| crystal | space group | system | theory | remark | electron affinity [eV] | measured |
|---|---|---|---|---|---|---|
| BaCO3 | Pnma, No. 62 | (001) face, t_film = 17.7 Å | HSE06@PBE | - | 0.55 | - |
| BrCl3Mg2 | P-6m2, No. 187 | (11-20) face, t_film = 4.3 Å | HSE03 | - | 3.11 | - |
| H2O6P2Zr | P-3m1, No. 164 | two-dimensional (2D) nanosheet, number of layers: 1 | DFT (LDA) | - | 2.42 | - |
| cubic Ag2O | Pn-3m | (111) surface, 8.1 Å film | DFT-r2SCAN | - | 4.37 | - |
| BN | P-6m2 | sheet, 2 layers | DFT-PBEsol | doubtful | 1.57 | BN (cubic, F-43m): electron affinity -0.3 eV |
| AsGa2N | - | (11-20)-oriented slab, approximately 7 Å thick, indexed in the unit cell of the ordered structure | DFT-PBEsol | - | 4.37 | - |
| AsIn | - | (110)-oriented slab, around 9 angstroms thick, outermost arsenic swapped out for phosphorus | HSE06@PBE | - | 3.99 | - |
| AgAlTe2 | P3m1 | (11-20) surface, 4.4 Å film | DFT-PBEsol | - | 3.35 | - |